First-principles data

crystal, method, remark, "defect segregation energy, E_seg, from the WSi2 bulk to the boundary (negative for attraction) [eV]"
diffusion of the interstitial B along the (211) twin boundary in C11b WSi2, RPBE, not checked against measurements; some host atoms leave their sites in the lowest form, -1.64